Calculated properties

| formula | space group | system | functional | remark | net spin moment of the cell [μB] | largest spin moment on one atom [μB] |
|---|---|---|---|---|---|---|
| SnCuF₆ | P1̄, triclinic | indium-for-tin substitution, 1 in 4 | GGA-PBEsol | - | 5 | 0.876 |
| rock-salt PbTe | - | indium-for-lead substitution, 1 in 16 | GGA-PBE | doubtful | 0.291 | 0.035 |
| VNa₃O₄ | I4̄2m, tetragonal | hafnium-for-vanadium substitution, under +2.4% of biaxial strain in the (001) plane, 1 in 4 | revPBE | - | 0.996 | 0.116 |
| NbTaLi₂O₆ | R3, rhombohedral | neutral vacant niobium site, 40-atom cell | WC | - | 5 | 0.999 |
| Y2Sc2InN5 | R-3m | neutral Sc vacancy, 30-atom cell | GGA-PBEsol | doubtful: the moment doesn't fit the electron count, so bands are partly filled on this k-mesh | 1.871 | 0.195 |
| GaN | - | tungsten-for-gallium substitution, under +0.75% of biaxial strain in the (0001) plane, 1 in 18 | r2SCAN meta-GGA | doubtful: the moment doesn't fit the electron count, so bands are partly filled on this k-mesh | 2.037 | 0.800 |
| NbLaBa₂O₆ | C2/m, monoclinic | strontium-for-lanthanum substitution, 1 in 4 | GGA-PBEsol | - | 0.908 | 0.065 |
| In6P3As2Sb | P-4m2 | neutral In-on-As antisite, 24-atom cell | GGA-PBEsol | doubtful | 0.294 | 0.042 |
| AlN | - | carbon-for-nitrogen substitution, 6.25% C | r2SCAN meta-GGA | - | 1 | 0.366 |
| Mg2GeHfO6 | R3 | neutral Mg vacancy (site 2 of 2), 40-atom cell | DFT-LDA | - | 2 | 0.247 |
| ZrHfGe₂O₈ | I4̄, tetragonal | neutral vacant germanium site (site 2 of 2), 24-atom cell | GGA-PBE | - | 4 | 0.787 |
| alpha-Si₃N₄ | P31c, trigonal | carbon-for-nitrogen substitution (site 4 of 4), 1 in 16 | r²SCAN+D3(BJ) | - | 1 | 0.390 |
| Sn₃SiGe₅C₉ | P31m, trigonal | bismuth-for-tin substitution, 1 in 6 | DFT-LDA | doubtful | 0.128 | 0.053 |
| GeSi₅N₈ | I4̄, tetragonal | boron-for-silicon substitution (site 2 of 2), 1 in 10 | GGA-PBE | - | 1 | 0.069 |
| α-GaF₃ | - | neutral native fluorine interstitial, 32-atom cell | GGA-PBEsol | - | 1 | 0.529 |
| MnK₆O₄ | P6₃mc, hexagonal | neutral vacant oxygen site (8-fold site), 44-atom cell | HSE06 hybrid DFT | - | 20 | 3.914 |
| delafossite AlCuO₂ | R3̄m, rhombohedral | manganese-for-copper substitution, 1 in 7 | GGA-PBEsol | - | 4 | 3.708 |
| ZrSe₂ | - | phosphorus-for-selenium substitution in a sheet, 7.14% P | RPBE | doubtful | 0.165 | 0.020 |
| TiZrSrBaO₆ | F4̄3m, cubic | neutral zirconium-on-barium antisite, 40-atom cell | r²SCAN+D3(BJ)-ATM | - | 2 | 0.898 |
| HfGeTi₂O₈ | P3, trigonal | nitrogen-for-oxygen substitution (next to 1 Hf and 1 Ti), 4.17% N | PBEsol+U | - | 1.003 | 0.526 |
| SnGe3Si2N8 | Pm | neutral Ge vacancy (site 2 of 3), 28-atom cell | GGA-PBE | doubtful: the moment doesn't fit the electron count, so bands are partly filled on this k-mesh | 2.913 | 0.628 |
| AlGa₂P₂As | P3m1, trigonal | tin-for-phosphorus substitution (next to 1 Al and 3 Ga), 25% Sn | WC | doubtful | 0.306 | 0.074 |
| HfSn2S5Se | P3m1 | P substituting for Se, 1 in 4 | optB86b-vdW | doubtful: the moment doesn't fit the electron count, so bands are partly filled on this k-mesh | 0.778 | 0.154 |
| In₄ZnCdO₈ | F4̄3m, cubic | nitrogen-for-oxygen substitution (next to 1 Cd and 3 In), 12.5% N | r2SCAN meta-GGA | - | 1 | 0.254 |
| Al₂GaInN₄ | P4̄2m, tetragonal | tin-for-indium substitution, 1 in 4 | PBE+D3(BJ) | doubtful | 0.000 | 0.000 |
| AlGa₂As₂Sb | P3m1, trigonal | iron-for-gallium substitution (next to 1 As and 3 Sb), 1 in 8 | GGA-PBE | doubtful: the moment doesn't fit the electron count, so bands are partly filled on this k-mesh | 3.222 | 2.614 |
| BN | P6̄m2, hexagonal | carbon-for-nitrogen substitution (site 2 of 2), 12.5% C | rev-vdW-DF2 | - | 0.998 | 0.273 |
| In₅P₄As | R3m, rhombohedral | silicon-for-phosphorus substitution (site 1 of 4), 1 in 16 | GGA-PBEsol | doubtful | 0.480 | 0.046 |
| Na₂Cs₂TeS | P4mm, tetragonal | neutral vacant cesium site (14-fold site), 24-atom cell | GGA-PBE | - | 0.975 | 0.078 |
| Ti₂SrBaO₆ | Amm2, orthorhombic | phosphorus-for-oxygen substitution (site 3 of 3), 4.17% P | optB88-vdW | - | 1 | 0.533 |
| Si₃H | - | neutral vacant silicon site (site 2 of 3) in a sheet, 32-atom cell | DFT-LDA | doubtful | 0.137 | 0.008 |
| Mo₄S₆SeTe | P3m1, trigonal | chlorine-for-sulfur substitution (site 5 of 6), 1 in 18 | PBE+D3(BJ) | doubtful | 0.344 | 0.081 |